compound, symmetry, method, remark, formation enthalpy [eV per atom], experiment
InAlPAs, Pmc21, HSE, doubtful: it includes the strain energy of another functional's geometry, -0.5, -
NbPt, "P4/mmm, no. 123", GGA-PBEsol, -, -0.7, -
FrRbKNaOBr2, "Imm2, no. 44", rMS-RPBEl, -, -1.4, -
Rb2MgH4, "I4/mmm, no. 139", r2SCAN+D4, -, -0.4, -
RuCo3Al4, "P4/mmm, no. 123", SCAN, doubtful: it includes the strain energy of another functional's geometry, -0.7, -
thortveitite-type In2Si2O7, -, SCAN, doubtful: it includes the strain energy of another functional's geometry, -2.6, -
Ca3SeTe2, "Immm, no. 71", GGA-PBEsol, -, -1.8, -
Ba2AgO2I, "R-3m, no. 166", GGA-PBEsol, -, -2.0, -
InGaSb2O8, "P-1, no. 2", MACE-MPA-0 (machine-learned potential), -, -1.7, -
Hf4InGaC2, "P-6m2, no. 187", r2SCAN+D3(BJ), -, -0.9, -
Li3IrO4, "Cmmm, no. 65", HSE, not the ground state, -1.5, -
SnS2, "P21, no. 4", r2SCAN+SOC, -, -0.4, SnS2 (P-3m1): formation enthalpy = -153.6 kJ/mol (298 K)
La2YF3At6, "Cm, no. 8", HSE06+D3(BJ), -, -2.6, -
MgBeHg2Te4, "I-42m, no. 121", r²SCAN, -, -0.5, -
Ta2Zr5, "I4/mmm, no. 139", rev-vdW-DF2, doubtful: it includes the strain energy of another functional's geometry, 0.1, -
Sc2GeTe, R3m, GGA-PBEsol, -, -1.0, -